First-principles data

| Formula | Case | Functional | Remark | Result |
|---|---|---|---|---|
| amorphous InGaZnO4 (cooled at 270 K/ps) | O atom (bonded to 2 Ga and 1 Zn; 3.25 Å from the defect) at an O vacancy holding one H (charge -1; as H on metal; the missing O was bonded to 1 In, 1 Ga and 1 Zn; nearest metals Zn at 1.5 Å, Ga at 2.0 Å, In at 2.8 Å, In at 3.2 Å and Ga at 3.3 Å) | LAK on r²SCAN geometries | such values missed their lab check; a learned potential made the glass; it may ionize in a larger cell; metals trap two of the electrons, and in HSE06 such forms are almost never as stable as charge +1 | quadrupole coupling C_Q of ¹⁷O 5.06 MHz |
| methylated amorphous SiO2 with 2.8 Si-CH3/nm² and 1.4 OH/nm² (model of SiOCH) | reaction O-H* + Hf(OiPr)4 → O-Hf(OiPr)3* + iPrOH (Hf(OiPr)4 = tetraisopropoxohafnium), 1.45 nm² cell, gas at 10 Pa | transition-state theory on rev-vdW-DF2//r²SCAN+rVV10 | this method missed its lab check on sticking probabilities; one patch of a glass that a learned potential made; the slab may have a lower form | Arrhenius activation energy of the reaction from the adsorbed state (250 °C) 0.07 eV; log10 of the rate constant of the reaction from the adsorbed state in s⁻¹ (250 °C) 12.4; log10 of the reverse rate constant in s⁻¹ (250 °C) 7.5; log10 of the reaction probability per collision (250 °C) -0.1 |
| single Mo adatom on a coherently strained Cu bilayer on a substrate of Ru(0001) | - | r²SCAN+rVV10 | not checked against measurements; a lower site may have been missed; the adatom is metastable, as it's lower once it enters or rearranges the surface; a lower route may have been missed; functionals disagree on its spin; the added element's arrangement is assumed | barrier for exchange with a surface atom 0.448 eV |
| m-HfO2 | N(O)–N(O) complex, charge +1, spin 1/2, on the O site with 3 Hf at a mean 2.08 Å and the O site with 3 Hf at a mean 2.08 Å, about C1 symmetry | PBEsol on HSE06 geometries | - | net spin on all the Hf atoms 0.10 electrons; net spin on all the N atoms 0.79 electrons; net spin on all the O atoms 0.11 electrons |